Calculated properties

1. Mg2Hf3Ta2N8H2 (R-3m): r2SCAN+rVV10, quasi-harmonic to first order α_c (300 K, r²SCAN) 11.4 10⁻⁶/K
2. hexagonal B4Be4Nb3Ta (P-6m2): r2SCAN, quasi-harmonic to first order α_c (300 K, r²SCAN) 6.2 10⁻⁶/K
3. chalcopyrite CuAlS2 (I-42d): r2SCAN, quasi-harmonic to first order α_c (300 K, r²SCAN) 4.6 10⁻⁶/K